Computed values

[DFT-PBEsol] Sn-doped rutile TiO2 (1 Sn replacing Ti in 8 formula units), fully strained epitaxial (110) film on RuO2, monoclinic Cm phase, ideal rutile axes, a ≤ b (remark: the same calculation in PBEsol on the r2SCAN+rVV10 structure missed its lab check): optical permittivity along a = 6.89, optical permittivity along b = 6.89, optical permittivity along c = 7.99
[DFT-PBEsol] rutile-type TiO2 with 2 Y and 1 W substituted on the Ti sublattice per 8-formula-unit cell, lowest-energy configuration found, zero stress, space group Imm2, ideal rutile axes a ≤ b (remark: the same calculation in PBEsol on the r2SCAN+rVV10 structure missed its lab check): optical permittivity along a = 5.37, optical permittivity along b = 5.37, optical permittivity along c = 5.97
[PBEsol on r²SCAN+rVV10 geometries] Ge-doped rutile TiO2 (1 Ge replacing Ti in 8 formula units), (110) thin film, +2% in-plane biaxial strain, C2/m structure, parent rutile axes a ≤ b (remark: this method missed its lab check; for one orientation of the dopants): optical permittivity along a = 6.74, optical permittivity along b = 6.74, optical permittivity along c = 8.09
[DFT (LDA)] rutile-type TiO2 with 1 Ga and 1 Sb substituted on the Ti sublattice per 8-formula-unit cell, lowest-energy configuration found, zero stress, space group Imm2, ideal rutile axes a ≤ b (remark: the same calculation in PBEsol on the r2SCAN+rVV10 structure missed its lab check): optical permittivity along a = 6.34, optical permittivity along b = 6.34, optical permittivity along c = 7.41
[r²SCAN+rVV10] Hf-doped rutile TiO2 (1 Hf replacing Ti in 8 formula units), P1 structure, (101) film constrained to the SnO2 lattice, directions refer to the ideal rutile unit cell (remark: not checked against measurements; for one orientation of the dopants; from finite fields, so perhaps 2-3% low): optical permittivity along a = 5.50, optical permittivity along b = 5.46, optical permittivity along c = 6.89
[DFT (LDA)] perovskite SrTiO3 with 2 substitutional Sc_Ti and 1 V_O in 8 formula units, lowest-energy ordering sampled, stress-free Pm structure, pseudocubic axes labeled so that a ≤ b ≤ c (remark: the same calculation in PBEsol on the r2SCAN+rVV10 structure missed its lab check; its symmetry isn't settled): optical permittivity along a = 5.47, optical permittivity along b = 5.57, optical permittivity along c = 5.22
[DFT-PBEsol] TiO2 (rutile), (100) film at +3% biaxial strain, space group Pnn2, the ideal rutile cell's axes (remark: the same calculation in PBEsol on the r2SCAN+rVV10 structure missed its lab check): optical permittivity along a = 6.92, optical permittivity along b = 7.39, optical permittivity along c = 7.93
[DFT (LDA)] anatase polymorph of TiO2 doped substitutionally with 1 Ga (for Ti) and interstitially with 1 Li per 16 formula units, relaxed to zero stress, lowest-energy configuration sampled, SG C2, axes as in ideal anatase, a ≤ b (remark: the same calculation in PBEsol on the r2SCAN+rVV10 structure missed its lab check): optical permittivity along a = 6.64, optical permittivity along b = 6.64, optical permittivity along c = 6.07
[DFT-PBEsol] DyAlO3 perovskite, space group 62 (Pnma), zero applied stress, pseudo-cubic basis with c ≥ b ≥ a (remark: the same calculation in PBEsol on the r2SCAN+rVV10 structure missed its lab check): optical permittivity along a = 4.08, optical permittivity along b = 4.21, optical permittivity along c = 4.21
[DFT (LDA)] rutile TiO2 with 1 Ca for Ti and 2 F for O in 16 formula units, lowest arrangement found, stress-free, space group P1, the ideal rutile cell's axes a ≤ b (remark: the same calculation in PBEsol on the r2SCAN+rVV10 structure missed its lab check; the rutile cell can't hold a distortion that may lower it): optical permittivity along a = 6.73, optical permittivity along b = 6.69, optical permittivity along c = 7.77
[DFT (LDA)] SrTiO3 perovskite, (110) film at -3% biaxial strain, space group Imma, pseudocubic axes a ≤ b (remark: the same calculation in PBEsol on the r2SCAN+rVV10 structure missed its lab check): optical permittivity along a = 6.41, optical permittivity along b = 6.41, optical permittivity along c = 6.34
[DFT-PBEsol] SrHfO3 (perovskite, 8 f.u.) with Al-for-Hf substitution (×1) and interstitial H (×1), lowest-energy configuration found, zero stress, space group P1, pseudocubic axes with a ≤ b ≤ c (remark: the same calculation in PBEsol on the r2SCAN+rVV10 structure missed its lab check): optical permittivity along a = 4.40, optical permittivity along b = 4.25, optical permittivity along c = 4.39
[DFT-PBEsol] Ruddlesden-Popper-type Sr4Ti3O10, (001) film at +3% biaxial strain, space group Aea2, the ideal Ruddlesden-Popper cell's axes a ≤ b (remark: the same calculation in PBEsol on the r2SCAN+rVV10 structure missed its lab check; the Ruddlesden-Popper cell can't hold tilts that may lower it): optical permittivity along a = 5.18, optical permittivity along b = 5.18, optical permittivity along c = 5.32
[DFT-PBEsol] KNbO3 perovskite, (001) layer biaxially strained by -3%, P4mm space group, pseudocubic a axis no longer than b (remark: the same calculation in PBEsol on the r2SCAN+rVV10 structure missed its lab check): optical permittivity along a = 5.75, optical permittivity along b = 5.75, optical permittivity along c = 4.48
[PBEsol on r²SCAN+rVV10 geometries] perovskite BaZrO3 with 1 Ca for Ba in 8 formula units, stress-free, space group Pm, pseudocubic axes a ≤ b ≤ c (remark: this method missed its lab check): optical permittivity along a = 4.88, optical permittivity along b = 4.87, optical permittivity along c = 4.93
[DFT-PBEsol] Si-doped rutile TiO2 (1 Si replacing Ti in 8 formula units), (110) thin film, -2% in-plane biaxial strain, C2/m structure, parent rutile axes a ≤ b (remark: the same calculation in PBEsol on the r2SCAN+rVV10 structure missed its lab check; for one orientation of the dopants): optical permittivity along a = 6.29, optical permittivity along b = 6.29, optical permittivity along c = 7.64
[r²SCAN+rVV10] SrTiO3 perovskite, coherent epitaxial (001) film on SrVO3 substrate, space group I4cm, axes a_pc ≤ b_pc (remark: not checked against measurements; from finite fields, so perhaps 2-3% low): optical permittivity along a = 5.53, optical permittivity along b = 5.53, optical permittivity along c = 5.16
[PBEsol on r²SCAN+rVV10 geometries] rutile TiO2/GeO2 (001) superlattice, 1 and 3 cation planes in turn, stress-free, space group Cmmm, the ideal rutile cell's axes a ≤ b (remark: this method missed its lab check): optical permittivity along a = 4.95, optical permittivity along b = 4.95, optical permittivity along c = 5.61
[DFT-PBEsol] magnesium- and tantalum-doped TiO2 anatase (4 Mg and 8 Ta in place of titanium in 12 formula units), energetically most favorable arrangement found, stress-free (P-1), referred to the ideal anatase cell with a ≤ b (remark: the same calculation in PBEsol on the r2SCAN+rVV10 structure missed its lab check): optical permittivity along a = 4.37, optical permittivity along b = 4.56, optical permittivity along c = 4.16
[DFT-PBEsol] perovskite SrTiO3 with 1 Ba for Sr in 4 formula units, (001) film at -2% biaxial strain, space group Cmm2, pseudocubic axes a ≤ b (remark: the same calculation in PBEsol on the r2SCAN+rVV10 structure missed its lab check; for one orientation of the dopants): optical permittivity along a = 6.25, optical permittivity along b = 6.20, optical permittivity along c = 5.55
[DFT (LDA)] Ruddlesden-Popper-type Sr2TiO4, (001)-oriented film under +0.5% biaxial strain, space group I4/mmm, axes of the ideal Ruddlesden-Popper cell with a ≤ b (remark: the same calculation in PBEsol on the r2SCAN+rVV10 structure missed its lab check): optical permittivity along a = 5.13, optical permittivity along b = 5.13, optical permittivity along c = 4.85
[PBEsol on r²SCAN+rVV10 geometries] perovskite cell of 8 CaTiO3 units with co-substitution of 2 Ca by Y and 2 Ti by Al, one SQS supercell relaxed to zero stress, P1 symmetry, pseudocubic a ≤ b ≤ c (remark: this method missed its lab check): optical permittivity along a = 5.57, optical permittivity along b = 5.55, optical permittivity along c = 5.62
[DFT-PBEsol] gallium- and antimony-doped TiO2 anatase (4 Ga and 4 Sb in place of titanium in 8 formula units), energetically most favorable arrangement found, stress-free (P2/c), referred to the ideal anatase cell with a ≤ b (remark: the same calculation in PBEsol on the r2SCAN+rVV10 structure missed its lab check): optical permittivity along a = 4.20, optical permittivity along b = 4.20, optical permittivity along c = 4.24
[PBEsol on r²SCAN+rVV10 geometries] Ruddlesden-Popper-type Sr2TiO4, (001) film clamped to the lattice of LaNiO3, space group I4/mmm, the ideal Ruddlesden-Popper cell's axes a ≤ b (remark: this method missed its lab check): optical permittivity along a = 5.20, optical permittivity along b = 5.20, optical permittivity along c = 4.79